Simulation summary

Formula	Symmetry	System	Functional	Remark	Surface energy [J m⁻²]
Nb3Zn3C(100) surface	Fd-3m, No. 227	-	DFT (r2SCAN)	-	2.53
Ti8Sb	I4/mmm	(301) surface	DFT (r2SCAN)	-	1.82
VNi(100) surface	P4/mmm, No. 123	ISPIN = 1	DFT (r2SCAN)	-	3.13
Tl3ZnCl5(112) surface	I4/mcm, No. 140	-	DFT (r2SCAN)	-	0.16
EuYIn(11-24) surface	P63/mmc, No. 194	-	DFT (r2SCAN)	-	0.88
Ni2Ge	Pnma	(013) surface, no spin	DFT (r2SCAN)	-	1.50
Sr2Al2O5	Ima2	(310) surface	DFT (r2SCAN)	may be polar	1.87
InMo3Te3(21-30) surface	P63/m, No. 176	-	r2SCAN+rVV10	-	0.33
Ag16BiIn15Se16S16	C2	(10-1) surface	DFT (r2SCAN)	-	0.57
Y17GaIr6O36	P1	(001) surface	DFT (r2SCAN)	-	1.28
ordered Mg0.75Cd0.25Te0.9375Se0.0625(41-50) surface	R3m, No. 160	-	DFT (r2SCAN)	-	0.52
Lu2Co2Al	Immm	(112) surface	DFT (r2SCAN)	-	1.50
ordered InAs0.5P0.5(100) surface	P-4m2, No. 115	-	DFT (r2SCAN)	-	0.64
PtGe2(110) surface	Fm-3m, No. 225	-	DFT (r2SCAN)	-	0.78
Cd4GeSe6(11-1) surface	Cc, No. 9	-	r2SCAN+rVV10	-	0.44
NdPt3Al2(21-31) surface	P6/mmm, No. 191	-	DFT (r2SCAN)	-	1.65
AgAuCl4	C2/c	(11-2) surface	r2SCAN+D4	perhaps lowered by a distortion	0.21
ScZr2Sb(001) surface	I-4, No. 82	-	DFT (r2SCAN)	-	1.39
α-Hf(11-21) surface	-	-	DFT (r2SCAN)	-	2.10
Sb3Te4	R-3m	(0001) surface	r2SCAN+D4	-	0.15
Mg3HfRh4(113) surface	P4/mmm, No. 123	-	DFT (r2SCAN)	-	1.95
Ag2CuPTe4	I-4	(112) surface	r2SCAN+rVV10	-	0.44
CuCdF4(112) surface	I4/mcm, No. 140	-	r2SCAN+U+rVV10	-	0.75
T2-MgAl2C2	P-3m1	(0001) surface	DFT (r2SCAN)	-	1.36
BaPb2O2Te(100) surface	P21/m, No. 11	-	r2SCAN+rVV10	-	0.27
La(CN2)F	Cmcm	(100) surface	r2SCAN+rVV10	-	0.92
Sr3Fe2O5(001) surface	Immm, No. 71	-	r2SCAN+U	-	0.74
MgPdAl(110) surface	Imma, No. 74	-	DFT (r2SCAN)	-	1.33
Th3RuTe2	C2/m	(131) surface	r2SCAN+rVV10	-	0.95
Sb3Se4	C2/m	(20-3) surface	r2SCAN+rVV10	-	0.21
BiTh2N2	I4/mmm	(105) surface	DFT (r2SCAN)	-	0.99
CsAsSe3(010) surface	P21, No. 4	-	r2SCAN+rVV10	may be polar	0.27